Computed values

Compound; Space group; System; Functional; Remark; Ionization potential [eV]
In2SnSe; I-42d; (110) slab; r2SCAN; -; 4.7
C13H7NF4; P-1; (101) slab; r²SCAN+rVV10; -; 5.5
Ag3F8; P21/c; (11-1) slab; r2SCAN; -; 8.7
chalcopyrite CuBS2; -; (110) slab; r2SCAN; -; 5.5
Sc2Se3; Fddd; (100) slab; r²SCAN+rVV10; -; 5.6
Mg3WN4; Pmn21; (010) slab; r2SCAN; -; 4.8
MgGa2GeN4; I-42m; (102) slab; r2SCAN; -; 5.3
SnSbSe; C2/m; (100) slab; r²SCAN+rVV10; -; 4.9
realgar (As4S4); P21/c; (11-1) slab; r²SCAN+rVV10; -; 5.7
LiSi2P3; Cmc21; (110) slab; r2SCAN; -; 5.3
LiCaFeN2; P21/c; (102) slab; r2SCAN; -; 2.7
CuCr2O4; I41/amd; (110) surface; r2SCAN; -; 4.9
Sm3FeAlS7; P63; (10-10) slab; r2SCAN; 4f levels left out; 5.0
SiSeS; P21/c; (100) slab; r²SCAN+rVV10; -; 6.3
SrAlSiN3; Cc; (010) slab; r2SCAN; -; 3.2
Y2IrO6; P21/c; (10-2) slab; r2SCAN; -; 6.5
SrGaAsO; P63mc; (10-10) surface; r2SCAN; -; 4.2
Fe2AuGaTe4; I-42m; (102) slab; r²SCAN+rVV10; -; 4.9
ZnGaAlO4; Imma; (001) surface; r2SCAN; -; 6.6
BaCrF5; P212121; (001) slab; r²SCAN+U; -; 5.9
Ca2NdRuO6; Pc; (010) slab; r2SCAN; 4f levels left out; 5.4
BeAl2S4; I-42m; (103) slab; r2SCAN; -; 7.2
Ga4TiO8; C2/m; (20-1) slab; r2SCAN; -; 8.2
half-Heusler LiMgSb; F-43m; (110) slab; r2SCAN; -; 4.6